First-principles data

r2SCAN predicts that Cr incorporated on the C sublattice (Cr_C) in 3C-SiC (q = +2, 2 unpaired spins, Cr relaxed into an interstitial-vacancy-like geometry) (remark: rough, as a distortion around the defect is nearly unstable; the force constants are rough) has an on-site spring constant k_min of chromium in the most compliant direction of 12.6 eV/Å², a middle eigenvalue of the on-site force-constant matrix of Cr of 26.6 eV/Å² and an on-site IFC of Cr (stiffest axis) of 29.3 eV/Å².
r2SCAN gives Cr incorporated on the Al sublattice (Cr_Al) in AlN (-1 charge state with 4 unpaired e⁻) an on-site spring constant k_min of chromium in the most compliant direction of 7.6 eV/Å², a middle eigenvalue of the on-site force-constant matrix of Cr of 7.6 eV/Å² and an on-site IFC of Cr (stiffest axis) of 16.7 eV/Å².
r2SCAN gives Cr incorporated on the Ge sublattice (Cr_Ge) in zinc-blende GeSi (ordered configuration, -1 charge state, 3 unpaired spins) (remark: rough, as its electronic state depends on the k-points) an on-site spring constant k_min of chromium in the most compliant direction of 9.7 eV/Å², a middle eigenvalue of the on-site force-constant matrix of Cr of 9.7 eV/Å² and an on-site IFC of Cr (stiffest axis) of 13.4 eV/Å².